First-principles data

Crystal & Symmetry & System & Method & Remark & Result \\
\hline
single W atom on free-standing monolayer 1H-WS2 with one S of the top layer substituted by O & - & at the site where it settles coming from above, 81 atoms per repeat unit of the sheet & r²SCAN+rVV10 & - & top filled electronic level, measured from the vacuum level on the side where the atom sits -4.61 eV; lowest unoccupied eigenvalue aligned to the electrostatic vacuum potential on the atom's side -4.21 eV \\
interstitial molecular O2 in amorphous indium gallium oxide (In:Ga = 2:1) & - & total charge 0, triplet O2 configuration, both O atoms without bonds to metal atoms & r²SCAN & a learned potential made the glass & O–O bond length 1.212 Å; highest harmonic frequency from a partial Hessian of the defect atoms only 1534 1/cm; Bader charge averaged over those O atoms -0.07 e \\
gaseous CH⁻ & - & triplet, anion of: methylidyne & ωB97X-D3(BJ) & - & zero-point energy 0.164 eV; ωe 2645 1/cm \\
pair of neutral Ne and Ta atoms in vacuum & - & lowest state found, E(AB) − E(A) − E(B) & scalar-relativistic Hartree-Fock & not checked against measurements; lacks spin-orbit coupling, which matters here & interaction potential at an internuclear distance of 2.4 Å 0.564 eV; interaction potential at an internuclear distance of 2.6 Å 0.382 eV; interaction potential at an internuclear distance of 2.8 Å 0.260 eV; interaction potential at an internuclear distance of 3 Å 0.176 eV \\
4H-silicon carbide & P63mc & beryllium diffusing interstitially, path: the lowest for long-range travel within one plane, charge +2 & HSE06 & not checked against measurements & activation barrier for hopping 2.00 eV; ΔVm (> 0 if the migration barrier rises under compression) 2.5 Å^3; strain derivative of the migration barrier for biaxial strain in the (001) plane (tensile positive) -18 meV/%; lower limit over orientations of the slope of hopping barrier versus tensile strain, uniaxial loading along [100] -17 meV/%; maximum strain derivative of the migration barrier over orientations, uniaxial stress along [100] (tensile strain positive) -3 meV/% \\
gas-phase dissociation AcOEt⁻ (in loosely held pieces) → CH3CH2OCO + CH3⁻ & - & parent molecule: ethyl acetate & ωB97M-V//ωB97X-D3(BJ) & not checked against measurements; the ion is at best metastable & E_diss at 0 K 3.62 eV \\
the gas-phase reaction GaEt3(SMe2) → GaEt3 + Me2S & - & - & ωB97M(2)//PBE0-D3(BJ) & this method missed its lab check & enthalpy of bond dissociation at 298 K 58.2 kJ/mol \\
slab of GaN with Si3N4-covered polar faces & - & N atom (bonded to 3 Si at 1.72 to 1.79 Å; 5.7 Å into the amorphous Si3N4 from the interface at the Ga face (0001) of GaN) in a stack & HSE06 & one small model of the interface & q_IAO(N) in the ground state -1.11 e \\
interstitial H in amorphous In-Zn oxide (In:Zn = 5:1) & - & 174-atom sample no. 1, Fermi level at the conduction band minimum, against ½H2 & DD-PBE0 & a learned potential made the glass; the activation energy is too high, to judge by measurements & E_f + Em (lowest formation energy, long-range migration barrier), q = +1 -0.10 eV \\
bulk YF3 & Pnma & etch reaction YF3(s) + CH4(g) → YF2(CH3)(g) + HF(g) & ωB97M-V//r²SCAN+rVV10 & only r2SCAN+rVV10 has a lab check's verdict & overall reaction energy per atom removed 7.51 eV \\
amorphous phase of HfO2 & - & one Ne atom, bottleneck of one cell, ring = 5 Hf + 5 O, d(bottleneck center–nearest atom) = 0.82 Å in the unperturbed host, guest–host d_min = 2.18 Å for Ne···O & transition-state theory on r²SCAN+rVV10 & not checked against measurements; a learned potential made the glass; bonds of the glass change; uncertain by an order of magnitude or more; a real film may be far more permeable & common logarithm of that cell's permeation coefficient in mol/(m s Pa) for a dilute gas at 25 °C -48.8; common logarithm of that cell's permeation coefficient in mol/(m s Pa) for a dilute gas at 200 °C -35.9; common logarithm of that cell's permeation coefficient in mol/(m s Pa) for a dilute gas at 400 °C -29.4 \\
amorphous Al2O3 with 7.2 OH/nm² & - & reaction O-H* + HfCl4 → O-HfCl3* + HCl at a full inhibitor layer of butylphosphonic acid (bound by BuPO3H2 + OH* → PC4H10O3* + H2O; 5.4 per nm²), less one molecule per cell,, in-plane cell area 1.11 nm² & ωB97M-V//r²SCAN+rVV10 & not checked against measurements; one patch of a glass that a learned potential made; the reference layer relaxed to a lower form; the slab has a lower form & reaction energy from the separated reactants to the separated products -0.01 eV \\
(0001) face of beta-Si3N4 carrying 6.0 NH2 sites and 6.0 NH sites per nm² & - & band of the twist of NH2 bonded to Hf and Si (one mode per cell) at the reacting site after the step N-H* + Hf(NMe2)4 → N-Hf(NMe2)3* + HNMe2, 1.5 nm² per periodic cell & r²SCAN+rVV10 & the product may have lower forms & contribution of the assigned motion to the band 49 % \\
H2O adsorbed on dehydrated a-SiO2 with strained, exposed Si sites and a free OH density of 1.4 nm⁻² & - & coverage 0.69 per nm², reacted: split into OH (on Si) and H (on O), 1 O-H bond opened & HSE06-D3//r²SCAN+rVV10 & the same calculation in r2SCAN+rVV10 missed its lab check; one small patch, and a learned potential made the glass; the surface is metastable, as it has a lower form; other products may be lower & reactive adsorption energy relative to the gas-phase molecule (negative = exothermic) -1.94 eV \\
aqueous-phase Si–O bond scission by HF + H3O⁺ in the SiO2 model cluster Si(OSiH3)2F-OSiH3 & - & 3 additional explicit water molecules, 1 M preassociated etchant, associative pathway & LC-ωPBE-D3(BJ)/SMD//B3LYP-D4 & this method missed its lab check & free energy of the pre-reaction complex with respect to the isolated reactants at 25 °C 34.2 kJ/mol; ΔG at 25 °C from the separated reactants to the first transition state (Si–F bond formation with hydrogen transfer) 68.9 kJ/mol; free energy of intermediate 1 (adduct) at 25 °C with respect to the separated reactants 61.9 kJ/mol; Gibbs free energy of the second transition state (H transfer) relative to the separated reactants at 25 °C 58.7 kJ/mol; second-intermediate free energy referenced to the free reactants (adduct, 25 °C) 54.8 kJ/mol; ΔGPC relative to isolated reactants (T = 25 °C) 31.8 kJ/mol \\
hafnium orthosilicate (HfSiO4) & I41/amd & vacancy–hydrogen complex (V_Hf–H_i), charge -3, C1 symmetry, atom: the defect's H, with 1 O as neighbours & r²SCAN & - & ωE (stiffest axis, all other atoms clamped) 3467 1/cm; Einstein-oscillator wavenumber ν̃_E for one atom vibrating along its second-stiffest axis in an otherwise rigid lattice 871 1/cm; single-atom vibrational frequency in the softest direction with all other atoms frozen 422 1/cm \\
(10-10) surface of AlN with one NH2 group bound to each outermost aluminum atom and one hydrogen atom to each outermost nitrogen atom & - & adsorbed product of the step N-H* + AlMe2Cl → N-AlMeCl* + CH4, adsorbed at an areal density of 1.08/nm² & r²SCAN on r²SCAN+rVV10 geometries & the product may have lower forms & adsorbate-induced vacuum level shift relative to the adsorbate-free surface 0.53 eV \\
the gas-phase reaction PdI → Pd + I & - & - & ωB97M(2)//PBE0-D3(BJ) & not checked against measurements & enthalpy of bond dissociation at 298 K 190.1 kJ/mol \\
AsH3 on H-covered Ru(0001) (θ_H = 1 ML, fcc hollows) & - & adsorbed as the whole molecule, 0.99 per square nanometre & r²SCAN+rVV10 & - & Bader charge on the adsorbate (net, positive for electron loss) 0.27 e; Φ(with adsorbate) − Φ(without adsorbate) -0.83 eV \\
bare Mo(110) & - & intact adsorbed pyrrole, coverage 0.89 per nm² & r²SCAN on r²SCAN+rVV10 geometries & - & work function after adsorption 3.70 eV \\
free-standing Hf0.5Zr0.5O2 slab (parent phase: polar orthorhombic Pca21, orientation: (111), cation layers: 5) & - & polarization along c, alternating Hf and Zr planes, 2 F⁻ adsorbed on the positive surface and as many O replaced by F on the negative surface per 45 Å² cell & r²SCAN on r²SCAN+rVV10 geometries & not checked against measurements & polymorph energy of the bulk from which the slab was cut, measured from the monoclinic (P21/c) bulk 54.6 meV per cation \\
Si(001)-(2×1):Cl & - & reaction SiH4(g) + Cl* → SiH3* + HCl(g) (exchange with a surface group; the two bonds swap partners) at a surface Si atom, in-plane supercell area 2.36 nm² & ωB97M-V//r²SCAN+rVV10 with a CCSD(T) cluster correction & not checked against measurements; includes a rearrangement after desorption; other bonds change too & max(Ej − Ei) over all states i and later states j of the reaction path, including the desorbed state 2.06 eV \\
rutile polymorph of TiO2 & - & (100) film strained 50% of the way to the lattice of IrO2, space group Pnn2, the ideal rutile cell's axes, single domain at 0 K and fixed strain & GGA-PBEsol & the same calculation in r2SCAN+rVV10 missed its lab check; functionals give different space groups; the cell is polar, so this may be a frozen ferroelectric's response; undoped rutile TiO2 comes out much too soft & cross-plane relative permittivity εr from the D–E chord between ±1 MV/cm 136; electric-field-induced polarisation normal to the film plane at 1 MV/cm 11.96 μC/cm²; stored energy density at an out-of-plane field of 1 MV/cm 6.09 J/cm³ \\
gas-phase dissociative electron attachment e⁻ + CF2=C=CF2 → C3F3⁻ + F & - & parent molecule: tetrafluoroallene & r²SCAN-D4//ωB97X-D3(BJ) & not checked against measurements & thermodynamic threshold energy at 0 K 3.11 eV \\
gas-phase dissociative electron attachment e⁻ + InMe(NMe2)2 → InMe(NMe2)⁻ + NMe2 & - & - & ωB97M-V//ωB97X-D3(BJ) & not checked against measurements & thermodynamic threshold energy at 0 K 0.88 eV \\
AlMe3 adsorbed on bare Nb(110) & - & adsorbed as the whole molecule, 0.81 per square nanometre & vdW-DF2 & at best metastable, as a reacted form is lower in r2SCAN+rVV10 & length of the shortest adsorbate-to-surface Al-Nb bond 2.94 Å \\
the gas-phase reaction Al(CH3O)Cl2 → Al(HCHO)Cl2 + H & - & - & ωB97M(2)//PBE0-D3(BJ) & not checked against measurements & ΔH_rxn at 298 K 403.4 kJ/mol \\
gas-phase dissociative ionization e⁻ + Se(iPr)2 → Se(iPr)⁺ + iPr + 2 e⁻ & - & - & ωB97M-V//ωB97X-D3(BJ) & not checked against measurements & thermodynamic threshold energy at 0 K 11.04 eV \\
bond scission in CCCC* to give CCC* and a carbon adatom on the Al-terminated (110) facet of γ-TiAl & - & - & rev-vdW-DF2 & the surface itself rearranges & stretched C–C distance of the dissociating bond in the transition state 1.97 Å; ν_imag of the transition state (magnitude, slab frozen) 145 1/cm; transition-state net Bader charge of the adsorbate -5.63 e; zero-point vibrational energy correction to the forward reaction barrier -0.07 eV \\
LaRhGe2 & Cmcm & r²SCAN meta-GGA geometry, axes labelled b, a, c from longest to shortest & LAK & - & (ρ₀λ)_a, constant mean free path 12.5 ×10⁻¹⁶ Ω m²; resistivity–mean free path product for transport along b, constant-λ approximation 43.8 ×10⁻¹⁶ Ω m²; ρ₀λ product along c (constant mean free path approximation) 10.2 ×10⁻¹⁶ Ω m²; ratio λ/⟨σ⟩ of mean free path to direction-averaged conductivity (constant λ) 14.9 ×10⁻¹⁶ Ω m² \\
m-ZrO2 (110) slab in vacuum (P21/c, 8 cation layers) & - & NH3 coverage of 3 per 39 Å² on each side & r²SCAN+rVV10 & not checked against measurements; some molecules are loosely bound and turn easily; sensitive to the arrangement of H; the k-mesh can miss a band edge & E_vac − E_VBM averaged over both surfaces 5.42 eV; Eea averaged over the two sides 1.33 eV; theoretical energy band gap (counting any surface states) 4.09 eV \\
gaseous TaMe3 & - & name: trimethyltantalum & binary-encounter-Bethe (BEB) theory on Hartree-Fock orbitals with an ωB97M-V threshold & not checked against measurements; Hartree-Fock's electronic state may differ from DFT's; a ground state's spin is unsure; spin-contaminated & peak total electron-impact ionisation cross-section 15.4 Å²; electron energy at the ionization cross section maximum 66 eV \\